## CoNiAl2 (Fm-3m, cubic)
r2SCAN results
bulk modulus: 173 GPa

## bowieite (Rh2S3)
r²SCAN+rVV10 results
shear modulus: 89 GPa
Young's modulus: 226 GPa

## Al2Hf3N6 (R-3m)
r²SCAN+rVV10 results
shear modulus: 92 GPa
Young's modulus: 243 GPa

## HgZn3Ga4Sb4Te4 (Cm, monoclinic), ISPIN = 1
r²SCAN+rVV10 results
formation energy: -0.30 eV per atom

## TlMg3Zn8Te12 (P1, triclinic), (010) surface plane
r2SCAN results
remark: may be polar
surface energy: 0.36 J/m²

## SmPd2Al3 (P6/mmm, hexagonal)
r2SCAN results
bulk modulus: 121 GPa

## SrV2As2O8 (P4bm, tetragonal)
r²SCAN+U results
volume: 13.6 Å³ per atom

## MgPt3O6 (Cmmm, orthorhombic), ion: O, by: vacancy, charge: 0, directions: 1
r²SCAN (on a learned potential's structures, which DFT didn't relax again where its forces were small, with any size correction from that potential's own relaxations) results
migration barrier for O by vacancies in a neutral cell along the easiest path: 2.99 eV

## Hf2O3S (P4/nmm, tetragonal)
r²SCAN+rVV10 results
bulk modulus: 225 GPa

## Ba3NiTa2O9 (P-3m1, trigonal), (10-11) surface plane
r²SCAN+U results
surface energy: 1.26 J/m²

## Sc2CuAs (Pmmn, orthorhombic), (110) surface plane
r2SCAN results
surface energy: 0.98 J/m²

## BiCu15CdZn8Ge7S32 (P-4, tetragonal)
r2SCAN results
density: 4.53 g/cm³
energy above competing phases: 27 meV/atom
cohesive energy: 3.60 eV/atom